Simulation summary

| Crystal | Symmetry | Case | Functional | Result |
|---|---|---|---|---|
| tetragonal ordered K₀.₂₅Na₀.₇₅AlSiO₄ | I4̄, No. 82 | - | r²SCAN, for one domain at 0 K | magnitude of the longitudinal piezoelectric coefficient d33 along c 0.0 pC/N |
| MgRh2Ga | Fm-3m | - | DFT-PBEsol | volume per atom 13.8 Å³/atom |
| trigonal KNaLiP | P3̄m1, No. 164 | - | the Wannier-Mott model (on r²SCAN's masses and permittivity) | a_exc (Wannier-Mott) 19.1 angstrom; exciton binding energy Eb (Wannier–Mott model) 0.066 eV |
| cubic BaZrO3 | Pm-3m | gap: G0W0 | the Bethe-Salpeter equation (on r²SCAN's bands) | S1 exciton binding energy (BSE) 0.346 eV; energy offset ΔE of the lowest optically bright exciton from the lowest singlet state 19 meV; splitting between the lowest singlet and the first non-dark singlet 19 meV; total oscillator strength f_tot of the first bright exciton 2.22 per nm³; oscillator strength f of the lowest-energy bright exciton, maximized over light polarization 2.2 per nm³; exciton singlet–triplet splitting 23.9 meV |
| cubic LuYHg₂ | Fm3̄m, No. 225 | - | DFT-PBE | heat of formation -0.49 eV/atom |
| trigonal YSnSbO₆ | P321, No. 150 | - | a calculation of effective masses (r²SCAN on HSE06's structure, without spin-orbit coupling) | mean hole effective mass mh* 16.35 mₑ; heaviest principal electron mass 0.39 mₑ; energy of the next band above the CBM at the same k-point, relative to the CBM 1.90 eV; hole DOS mass 17.92 mₑ; smallest principal effective mass of holes 7.48 mₑ; highest hole effective mass in any crystal direction 40.13 mₑ |
| LaTiTaO6 | P212121 | - | DFT-r2SCAN | maximum thickness-shear mode (TSM) coupling k² 0.2 %; largest transverse piezoelectric stress coefficient e31,f of a film clamped in plane 0.49 C/m2; largest ratio of the squared effective piezoelectric coefficient e31,f to the absolute permittivity 0.3 GPa |
| Mg2Os(CN)6 | Immm | - | r²SCAN+rVV10 | mass density 1.86 g/cm^3; energy above the lowest-energy combination of other phases 218 meV atom⁻¹; E_coh 6.03 eV/atom |